crystal & system & theory & remark & ⁶⁹Ga isotropic HFC constant [MHz] & gallium-69 principal hyperfine value of least magnitude [MHz] & intermediate-magnitude ⁶⁹Ga A-tensor principal component [MHz] & principal value of A(⁶⁹Ga) with the largest magnitude [MHz] \\
\hline
InGaZnO$_{4}$ (amorphous, low density, 5.24 g/cm³) & Ga atom (neighbours O at 1.82, 1.84, 1.87 and 1.89 Å; nearest metal Ga at 3.14 Å; 4.43 Å from the defect) at an O vacancy (charge +1; the missing O was bonded to 1 In, 1 Ga and 1 Zn; nearest metals Ga at 1.6 Å, Zn at 2.4 Å, In at 3.3 Å, Zn at 3.3 Å and Zn at 3.4 Å) & LAK on r2SCAN geometries & not checked against measurements; a learned potential made the glass; the isotropic part lacks core polarization; this form is never the stable one in HSE06 & 76.7 & 73.3 & 73.8 & 83.0 \\
amorphous Ga$_{2}$O$_{3}$ & Ga atom (neighbours O at 1.85, 1.85, 1.88 and 1.89 Å; nearest metal Ga at 2.97 Å; 5.01 Å from the defect) at an O vacancy holding one H (charge 0; as H on metal; the missing O was bonded to 3 Ga; nearest metals Ga at 1.7 Å, Ga at 1.9 Å, Ga at 2.5 Å, Ga at 3.3 Å and Ga at 3.3 Å) & HSE06 on r2SCAN geometries & not checked against measurements; a learned potential made the glass; this method's Ga and In couplings were 30 to 70% too small in two measured radicals; the isotropic part lacks core polarization; this form is never the stable one in HSE06 & 105 & 101 & 101 & 112 \\
amorphous gallium-zinc oxide (5:1 Ga:Zn) & Ga atom (neighbours O at 1.84, 1.86, 1.87 and 1.89 Å; nearest metal Ga at 3.00 Å; 4.53 Å from the defect) at an O vacancy holding one H (charge 0; as H on metal; the missing O was bonded to 3 Ga; nearest metals Ga at 1.7 Å, Ga at 2.2 Å, Ga at 2.4 Å, Ga at 3.1 Å and Zn at 3.5 Å) & HSE06 on r2SCAN geometries & not checked against measurements; a learned potential made the glass; this method's Ga and In couplings were 30 to 70% too small in two measured radicals; the isotropic part lacks core polarization; this form is never the stable one in HSE06 & 83.0 & 79.0 & 79.0 & 89.0 \\